DFT results

Calculations on an O atom (bonded to 2 In and 1 Ga; 2.49 Å from the defect) at interstitial H (charge -1; as a hydroxyl; nearest metals Zn at 2.1 Å, Ga at 2.3 Å, Ga at 2.5 Å, In at 2.9 Å and In at 3.2 Å) in amorphous InGaZnO4 (cooled at 270 K/ps) with r2SCAN (remark: such values missed their lab check; a learned potential made the glass; metals trap two of the electrons, and in HSE06 such forms are almost never as stable as charge +1; includes a lasting rearrangement of the glass) yield a C_Q(¹⁷O) of 5.10 MHz and a η$_Q$ of 0.56.